Formula, Space group, Method, Compression modulus [GPa]
Sc4Co2Rh, "R-3m, rhombohedral", DFT (r2SCAN), 85
Ba2CuIn3, "Cm, monoclinic", DFT (r2SCAN), 33
AlSnO3, "P-31m, trigonal", DFT (r2SCAN), 117
CrNiSb2, "P-3m1, trigonal", DFT (r2SCAN), 90